{"compound": "OH-terminated amorphous Al2O3 (7.2 OH nm⁻²)", "system": "WCl5 adsorbed, 1.11 nm² cell", "method": "HSE06-D3(BJ)//r2SCAN+rVV10", "remark": "not checked against measurements; includes a surface proton's move; one patch of a glass that a learned potential made; the adsorbed molecule has a nearly broken bond; the slab has a lower form", "energy of molecular adsorption, with negative values meaning bound [eV]": -2.41}
{"compound": "Al in place of one Si atom in the top plane of the Si-terminated MnP-type RhSi(011) surface", "system": "axes b < a < c", "method": "BEEF-vdW on rescaled rev-vdW-DF2 geometries", "remark": "the same calculation in rev-vdW-DF2 missed its lab check on pure metals", "substitutional energy of Al at the Si site (μ_Al and μ_Si from the pure solids) [eV]": 0.04, "solute segregation energy (zero at the corresponding site 4.2 Å deep, negative where this site is more stable) [eV]": -0.15}
{"compound": "Ti adatom on Al-terminated L10 TiAl(001)", "system": "ideal cut, lowest-energy termination", "method": "PBEsol", "remark": "not checked against measurements; its lowest form is Ti on Al's site plus Al adatom; uses lower magnetic states in which it wasn't relaxed", "effective formation energy E_f,eff at T = 300 °C, referenced to the stoichiometric bulk [eV]": 0.73}
{"compound": "DB_As (back bonds to two Ga and one In) near the interface of Al2O3 with (110)-oriented In0.5Ga0.5As", "system": "0.6 Å into the In0.5Ga0.5As from interface 1, the upper (110) face of In0.5Ga0.5As against Al2O3", "method": "r2SCAN", "remark": "one site in one model; one charge is only metastable; the defect moves or rebonds away from this site; a charge may be bound only by the small cell; the same calculation in HSE06 failed its lab check on Si and SiC", "Fermi level position above the In0.5Ga0.5As VBM where the stable charge state changes between 0 and -1 [eV]": -0.19}
{"compound": "SiO2(101) surface (α-cristobalite) bearing 4.9 OH/nm² as single silanols", "system": "reaction Sn-O-H* + HfCl4 → Sn-O-HfCl3* + HCl (next cycle's ligand exchange; following O-H* + SnCl4 → O-SnCl3* + HCl and then O-SnCl3* + H2O → O-SnCl2(OH)* + HCl and then O-SnCl2(OH)* + H2O → O-SnCl(OH)2* + HCl and then O-SnCl(OH)2* + H2O → O-Sn(OH)3* + HCl; the grafted Sn is bonded to one O and one OH of the surface), 1.63 nm² cell", "method": "RPBE//r2SCAN+rVV10", "remark": "not checked against measurements", "E_ads of the unreacted molecule (negative = bound) [eV]": -0.48, "reaction energy ΔE, separated reactants → separated products [eV]": 0.40, "best-site reaction energy including product desorption, from separated reactants to separated products (best of the sites found) [eV]": 0.16, "reaction energy ΔE, separated reactants → adsorbed products (before desorption) [eV]": 0.53, "product desorption energy [eV]": -0.14}
{"compound": "pre-reaction complex of the gas-phase protolysis TiCl4 + HCOOH → Ti(HCOO)Cl3 + HCl", "system": "singlet", "method": "r2SCAN-D4//ωB97X-D3(BJ)", "remark": "not checked against measurements", "ΔH_298 with respect to the isolated reactants [kJ/mol]": -39.4}
{"compound": "the gas-phase dissociative electron attachment e⁻ + B(O)Me → BO + CH3⁻", "method": "B2GP-PLYP-D3(BJ)//ωB97X-D3(BJ)", "remark": "not checked against measurements", "thermochemical reaction threshold ΔE(0 K) [eV]": 4.89}
{"compound": "amorphous phase of In-Ga-Zn-O with 1:1:4 cation stoichiometry", "system": "O atom (bonded to 2 In and 2 Zn; 3.34 Å from the defect) at an O vacancy (charge 0; the missing O was bonded to 2 In and 2 Zn; nearest metals In at 1.8 Å, In at 2.2 Å, Zn at 2.4 Å, Zn at 3.0 Å and Zn at 3.4 Å)", "method": "HSE06 on r2SCAN geometries", "remark": "such values missed their lab check; a learned potential made the glass; it may ionize in a larger cell", "¹⁷O quadrupolar coupling constant C_Q [MHz]": -2.09}
{"compound": "the gas-phase dissociative ionization e⁻ + GeH(SiH3) → Ge(SiH3) + H⁺ + 2 e⁻", "method": "CCSD(T)//ωB97X-D3(BJ)", "remark": "not checked against measurements", "thermochemical reaction threshold ΔE(0 K) [eV]": 16.50}
{"compound": "Mo (molybdenum)", "space_group": "No. 229", "system": "step running along the [010] direction on the (100) facet, unreconstructed, one layer high, from the vicinal (701) surface with terraces 10.9 Å wide", "method": "r2SCAN+rVV10 on rescaled PBEsol geometries", "remark": "rough, as it depends on the slab's thickness; such dipoles came out smaller than the few measured ones", "step-induced dipole moment μ per edge repeat (μ > 0 lowers the work function) [D]": 0.005}
{"compound": "gas-phase oxidative-addition pathway from RhCl(CO) + H2O to RhH(OH)Cl(CO)", "method": "transition-state theory with Eckart tunneling on PW6B95-D3(BJ)//ωB97X-D3(BJ)", "remark": "the same calculation in ωB97M-V missed its lab check on rates; needs a change of spin, so may be far slower; may be far slower at low pressure", "log10 k (k in cm³ molecule⁻¹ s⁻¹, 100 °C, singlet path, high-pressure limit)": -20.2, "log10 k (k in cm³ molecule⁻¹ s⁻¹, 200 °C, singlet path, high-pressure limit)": -18.6, "log10 k (k in cm³ molecule⁻¹ s⁻¹, 300 °C, singlet path, high-pressure limit)": -17.5, "log10 k (k in cm³ molecule⁻¹ s⁻¹, 400 °C, singlet path, high-pressure limit)": -16.7}
{"compound": "V_O in a TiN(001)-electrode stack of amorphous Ta2O5", "system": "2.1 Å from the electrode's outer plane at interface 1, at a site bonded to 2 Ta + 1 Ti, 8.6×10¹³ per cm²", "method": "LAK", "remark": "one site in one model", "number of electrons donated to the metal gate by the defect, Bader partitioning": 0.17}